First-principles data

## amorphous InGaZnO$_4$, Ga atom (neighbours O at 1.86, 1.92, 1.96 and 1.98 Å; nearest metal Zn at 2.71 Å; 1.91 Å from the defect) with the most spin in its sphere at an O vacancy (charge +1; the missing O was bonded to 1 In, 1 Ga and 2 Zn; nearest metals Zn at 1.6 Å, Ga at 1.9 Å, Zn at 2.3 Å, In at 3.0 Å and Ga at 3.2 Å)
LAK on r²SCAN geometries results
remark: a learned potential made the glass; the structure isn't a minimum in HSE06; this form is never the stable one in HSE06
net s spin on the atom (in its PAW sphere): 0.061 electrons
net p spin on the atom (in its PAW sphere): 0.080 electrons
net d spin on the atom (in its PAW sphere): 0.013 electrons